Hf2NiSi2 (1 0 0) surface (P4/mbm, tetragonal), t_film = 12.3 Å
functional: HSE06
remark: doubtful: it includes the strain energy of another functional's geometry
surface energy: 2.19 J/m2

ZrPd9Sb2 (P4/mmm, tetragonal), neutral vacant Pd site (site 4 of 4), 24-atom supercell, referenced to the pure elements
functional: LAK
remark: doubtful: it includes the strain energy of another functional's geometry
formation enthalpy: 0.97 eV